First-principles data

According to HSE06 hybrid DFT, the neutral Ca vacancy (20-fold site) in Ca3PtZn8 (#166) (48-atom supercell, elemental reference states) (remark: doubtful: it includes the strain energy of another functional's geometry) has a formation energy of 2.05 eV.
At the DFT-LDA level, neutral Si on the Ge site (site 2 of 2) in ZrGe2Si3N8 (#9) (28-atom supercell, elemental reference states) (remark: doubtful: it includes the strain energy of another functional's geometry) shows a formation energy of -2.73 eV.
According to SevenNet-l3i5 (machine-learned potential), a neutral O interstitial in YPd9In2 (P4/mmm) (24-atom cell, from the pure elements) has a formation energy of -0.90 eV.
At the r²SCAN+rVV10 level, the neutral Fe vacancy (site 1 of 3) in MnFe4Pt3Ni4 (#47) (48-atom supercell, elemental reference states) (remark: doubtful: it includes the strain energy of another functional's geometry) shows a formation energy of 1.65 eV.
At the PET-OMat-S (machine-learned potential) level, neutral Ta on the Nb site in TaNbC2 (#166) (32-atom supercell, elemental reference states) shows a formation energy of -0.25 eV.
According to PET-OMat-S (machine-learned potential), a neutral Se vacancy (site 4 of 4) in Hf2TaS2Se4 (P3m1) (36-atom cell, from the pure elements) (remark: doubtful: it includes the strain energy of another functional's geometry) has a formation energy of 2.07 eV.
At the DFT-LDA level, a neutral Li interstitial in HgGeF6 (#148) (32-atom supercell, elemental reference states) (remark: doubtful: it includes the strain energy of another functional's geometry) shows a formation energy of -3.32 eV.
At the PET-OMAD-S (machine-learned potential) level, the neutral Se vacancy (next to 2 Mo and 1 Nb) in a sheet of NbMoSe4 (36-atom supercell, elemental reference states) shows a formation energy of 3.05 eV.